DFT results

- Sb2S3 (diantimony trisulfide) (R-3m): optB88-vdW calculated lowest direct band-gap energy E_dir 0.234 eV; vs lab value: Sb2S3 (Pnma): smallest direct gap = 1.72 eV (single crystal, direct, optical absorption)
- Sc3Al2N5 (C2/m), (100) surface, 17.6 Å film: PBE calculated lowest direct band-gap energy E_dir 0.951 eV